Al7Fe5Y in Imm2 | r2SCAN | net magnetic moment μ 0.81 μB/atom [measured: Al7Fe5Y (I4/mmm): saturation moment per atom = 0.446 μB (iron magnetization per formula unit)]
TaRuSrO6 in P312 | r2SCAN | size of the Ru NMR quadrupolar coupling CQ 1.82 MHz | highest Ru NQR frequency 0.513 MHz | Vzz(Ta) 9.20 ×10²¹ V/m² | EFG asymmetry parameter η at the Ta site 0.01 | size of the Ta NMR quadrupolar coupling CQ 705 MHz | highest Ta NQR frequency 151 MHz
CuGdBaSe3 in Cmcm | r2SCAN+rVV10 | 5p orbital population per Ba atom (occupied states) 6.0 | barium 5p band centre (filled states only, valence band top at zero) -13.02 eV | 5d orbital population per Gd atom (occupied states) 2.0 | 4f orbital population per Gd atom (occupied states) 7.1 | gadolinium 4f band centre (filled states only, valence band top at zero) -4.88 eV | 3d orbital population per Cu atom (occupied states) 9.8
Sc2W3O12 in P2/c | r2SCAN | effective mass of electrons at an angle of 10° to the normal of the ab plane 4.5 m0 | electron m* at 10° relative to the a axis 7.2 m0 | electron effective mass along b 13 m0
Zn4AuNb in P6/mmm | r2SCAN | ε2^inter(3 eV) 9.9 | ε2^inter(5 eV) 16
N2H10P2O8 in P21/c | r2SCAN+rVV10 shifted to the HSE06 gap | direct optical absorption onset E_onset at 1 μm⁻¹ 8.37 eV | theoretical optical absorption onset relative to Eg 0.53 eV | direct optical absorption onset E_onset at 10 μm⁻¹ 9.23 eV | linear absorption coefficient (direct transitions, 589 nm) 0.00 per μm | maximum theoretical PV efficiency for a 0.5-micrometer-thick absorber (direct absorption only) 0.0 %
Bi2PtO4 in P4/ncc | r2SCAN | PDOS(EF) of bismuth 6s orbitals per eV per atom of Bi 0.008 | PDOS(EF) of bismuth 6p orbitals per eV per atom of Bi 0.097 | PDOS(EF) of platinum 5d orbitals per eV per atom of Pt 0.60 | PDOS(EF) of oxygen 2p orbitals per eV per atom of O 0.033
Bi6ZnO16S2 in C2 | r2SCAN | V/N 14.4 Å3/atom
PuMnCsF6 in P312 | r2SCAN+U shifted to the HSE06 gap | long-wavelength refractive index 1.43 | ε_inf 2.04 | index of refraction n for 589 nm light 1.44 | birefringence in the long-wavelength limit 0.025 | Δn(589 nm) 0.026 | Abbe value 74
UAc2Rb2Se6 in C2/m | r2SCAN+rVV10 | average net Bader charge per Rb atom 0.81 e | average net Bader charge per Ac atom 2.00 e | average net Bader charge per U atom 2.02 e | average net Bader charge per Se atom -1.27 e
AlPtCu2 in I-4m2 | r2SCAN (remark: metallic, and in good metals electrons carry most of the heat) | B/G ratio 3.37 | P-wave velocity VP 4.79 km/s | transverse sound velocity 2.21 km/s | Debye velocity 2.49 km/s | ΘD 315 K | minimum lattice thermal conductivity 0.93 W/mK
IrF4 in Fdd2 | GW (G₀W₀@r2SCAN+U) | theoretical VBM–CBM gap 3.64 eV
InCuYLi in F-43m | r2SCAN | 4d orbital population per Y atom (occupied states) 2.4 | occupied Y 4d band centre relative to EF -1.91 eV | 3d orbital population per Cu atom (occupied states) 9.7 | occupied Cu 3d band centre relative to EF -3.15 eV | 5s orbital population per In atom (occupied states) 1.2 | occupied In 5s band centre relative to EF -5.95 eV
RhLi2Cl6 in P21/c | r2SCAN | E_hull 50 meV per atom | cohesive energy Ec 3.09 eV/atom | crystal density 2.80 g/cm3
SnTiSr2O6 in Fm-3m | r2SCAN | B/G ratio 1.66 | P-wave velocity VP 7.46 km/s | transverse sound velocity 4.32 km/s | Debye velocity 4.79 km/s | ΘD 612 K | minimum lattice thermal conductivity 1.7 W/mK
Nb2PbF11 in Ibam | r2SCAN | ħω_p 0.37 eV | rms electron group velocity at EF 1.06 ×10⁵ m/s | figure of merit ρ0λ 404 ×10⁻¹⁶ Ω m² | minimum unscreened plasma frequency 0.11 eV | ħω_p (max) 0.57 eV | resistivity × MFP along the best axis 180 ×10⁻¹⁶ Ω m²